Calculated properties

SnGeSi₂O₈ [P-4] by HSE → theoretical maximum gap around the Fermi energy 5.616 eV, theoretical energy separation between the highest filled and lowest empty states 5.616 eV